the second transition state in the aqueous cleavage of the In-P bond of In(OH)2(H2O)-PH2 (a cluster model of InP) by HF, 6 further explicit waters, etchant at 1 mol/L, a path on which the metal first binds the new group; at this point: In-F forms and In-O breaks by B3LYP-D4/C-PCM => length of the In–P bond to the leaving group 2.799 Å, absolute value of the imaginary frequency 101 1/cm, forming In–F bond distance 2.669 Å, angle between the forming bond and the leaving-group bond 135 °